DFT results

Q: What does r2SCAN give for a neutral Zn-on-Y antisite (ZnY) in YNi2Zn3 (space group P6/mmm, No. 191) (36-atom cell)?
A: The mean outward shift of the defect site's first shell of neighbours is -0.048 Å and the largest shift of a host atom is 0.241 Å.

Task: estimate the r2SCAN result for a neutral vacancy on the In sublattice (VIn) in AuAgIn (space group I4mm, No. 107) (27-atom cell).
Answer: mean outward shift of the defect site's first shell of neighbours -0.114 Å and largest shift of a host atom 0.439 Å

Q: What does r2SCAN give for a neutral Zn vacancy (site 4 of 4) in Zn4STe3 (space group R3m) (32-atom cell)?
A: The mean outward shift of the defect site's first shell of neighbours is -0.108 Å and the largest shift of a host atom is 0.134 Å.

Q: What does r2SCAN give for a neutral vacancy on the Al sublattice (VAl) in NiAs-type AlP (space group P63/mmc, No. 194) (72-atom cell)?
A: The mean outward shift of the defect site's first shell of neighbours is 0.054 Å and the largest shift of a host atom is 0.253 Å.

Q: What does r2SCAN give for a neutral vacancy on the Cu sublattice (VCu) in CaCu2Ga3 (space group P6/mmm, No. 191) (36-atom cell)?
A: The mean outward shift of the defect site's first shell of neighbours is -0.060 Å and the largest shift of a host atom is 0.071 Å.

Task: estimate the r2SCAN result for a neutral vacancy on the Pd sublattice (VPd) (7-fold site) in Ca3Pd7Ag2 (space group C2/m, No. 12) (36-atom cell).
Answer: mean outward shift of the defect site's first shell of neighbours -0.061 Å and largest shift of a host atom 0.176 Å

Task: estimate the rVV10 result for a neutral vacancy on the Pt sublattice (VPt) (site 1 of 4) in TiPt4Se8Te2 (space group P3m1, No. 156) (45-atom cell).
Answer: mean outward shift of the defect site's first shell of neighbours -0.004 Å and largest shift of a host atom 0.175 Å

Q: What does r2SCAN give for a neutral vacancy on the Si sublattice (VSi) in TaNbSi2P2 (space group P4mm, No. 99) (24-atom cell)?
A: The mean outward shift of the defect site's first shell of neighbours is -0.029 Å and the largest shift of a host atom is 0.092 Å.

Task: estimate the r2SCAN result for a neutral vacancy on the Cu sublattice (VCu) (next to 1 Al, 4 Cu and 4 Ti) in TiCu2Al (space group P4mm, No. 99) (48-atom cell) (remark: doubtful: the result may have an error that comes from the set-up or the analysis).
Answer: mean outward shift of the defect site's first shell of neighbours -0.103 Å

Task: estimate the r2SCAN result for a neutral vacancy on the Au sublattice (VAu) (site 2 of 2) in MgAu6In (space group P-6m2, No. 187) (24-atom cell).
Answer: mean outward shift of the defect site's first shell of neighbours -0.054 Å and largest shift of a host atom 0.194 Å

Q: What does r2SCAN+D3(BJ) give for a neutral vacancy on the Ta sublattice (VTa) in Ta2ReS5Se (space group Cm, No. 8) (36-atom cell)?
A: The mean outward shift of the defect site's first shell of neighbours is -0.003 Å and the largest shift of a host atom is 0.200 Å.

Task: estimate the r2SCAN result for a neutral vacancy on the Fe sublattice (VFe) (14-fold site) in TiTa2Fe3 (space group P4/mmm, No. 123) (24-atom cell) (remark: doubtful).
Answer: mean outward shift of the defect site's first shell of neighbours -0.017 Å and largest shift of a host atom 0.052 Å